Calculated properties

Cu6 Ge1 S8 W1 (space group F-43m) / hybrid DFT (HSE06) / calculated band gap: 1.68 eV
Cd3IrO6 (space group Ia-3) / hybrid DFT (HSE06) / calculated band gap: 1.59 eV
Cu5 S1 Si2 (space group R-3m) / DFT (r2SCAN) / calculated band gap: 0.00 eV
CaCO3 (space group R3m) / hybrid DFT (HSE06) / calculated band gap: 6.15 eV
N2 S2 (space group P2₁/c) / HSE06+D3 / calculated band gap: 3.89 eV
intermetallic BaNi₂Al (space group C2/m) / DFT (r2SCAN) / calculated band gap: 0.00 eV
Cu4MnTiO6 (space group Cm) / r2SCAN+U / calculated band gap: 1.16 eV
double perovskite La₂NiRuO₆ / hybrid DFT (HSE06) / calculated band gap: 1.65 eV